DFT results

compound & space group & case & functional & Cu nearest-neighbour distance at the dislocation core (q = 0) [angstrom] & q_Löwdin(Cu) at the dislocation core, defect charge q = 0 [e] & distance of the lowest-energy site from the dislocation core centre, charge state 0 [angstrom] & excess Voronoi volume, in the undecorated dislocation core, of the lowest-energy site for defect charge 0 [%] \\
\hline
gallium(III) arsenide (GaAs) & F-43m & Cu_Ga at the As core of the perfect 60° dislocation, Burgers vector 1/2⟨110⟩, line along ⟨110⟩, glide plane (111), core structure: glide set, with a 5/7 ring and a single period, one defect per 16.0 Å of line & r2SCAN & 2.36 & 0.73 & 2.8 & 0.4 \\